According to MACE-MPA-0 (machine-learned potential), Y₄ZnAl₃ (P4/mmm, no. 123) has a heat of formation of -0.41 eV atom⁻¹.
At the MACE-MPA-0+D3(BJ) (machine-learned potential) level, a two-dimensional structure of CaMgSbI (R3̄m, no. 166) (1-layer-thick film) shows a heat of formation of -1.16 eV atom⁻¹.
At the DFT (LDA) level, Cs₂AgAuTe₂ (P6̄m2, no. 187) (remark: doubtful: it includes the strain energy of another functional's geometry) shows a heat of formation of -0.62 eV atom⁻¹.
According to WC, PdGe₃P₂ (P1, no. 1) (remark: doubtful: it includes the strain energy of another functional's geometry) has a heat of formation of -0.23 eV atom⁻¹.
At the MACE-MPA-0 (machine-learned potential) level, VPd₁₁ (Cmmm, no. 65) shows a heat of formation of -0.12 eV atom⁻¹.
According to PET-OMat-S (machine-learned potential), Cs₂CdPb (Cmcm, no. 63) has a heat of formation of -0.19 eV atom⁻¹.
At the SevenNet-l3i5 (machine-learned potential) level, AgPd₅Cd₂ (I4/mmm, no. 139) shows a heat of formation of -0.27 eV atom⁻¹.
At the MACE-MPA-0 (machine-learned potential) level, Ca3Mg2Ga4 (C2/m) shows a heat of formation of -0.38 eV atom⁻¹.
According to DFT (r2SCAN), a two-dimensional structure of Ag₂TeI₆ (P3̄1m, no. 162) (1-layer-thick film) (remark: doubtful: it includes the strain energy of another functional's geometry) has a heat of formation of -0.35 eV atom⁻¹.
According to DFT (r2SCAN), SrAgAuSiTe₃Se (P1, no. 1) has a heat of formation of -0.63 eV atom⁻¹.
According to DFT (r2SCAN), Ti₂CuAlPt (Amm2, no. 38) (remark: doubtful: it includes the strain energy of another functional's geometry) has a heat of formation of -0.56 eV atom⁻¹.
According to DFT (LDA), ScIn₂Ga₄AlAs₈ (Pm, no. 6) (remark: doubtful: it includes the strain energy of another functional's geometry) has a heat of formation of -0.32 eV atom⁻¹.
According to PET-MAD-S 1.6 (machine-learned potential), Zn₂SnGeAs₄ (I4̄, no. 82) has a heat of formation of -0.24 eV atom⁻¹.
According to hybrid DFT (HSE06), Ta4Ga2N (Pbam) (remark: doubtful: it includes the strain energy of another functional's geometry) has a heat of formation of -0.56 eV atom⁻¹.
At the DFT (r2SCAN) level, SrCaSe3S (Aem2) shows a heat of formation of -1.53 eV atom⁻¹.
According to DFT (LDA), Cu₂HfSe₃ (P2₁/m, no. 11) (remark: doubtful: it includes the strain energy of another functional's geometry) has a heat of formation of -0.69 eV atom⁻¹.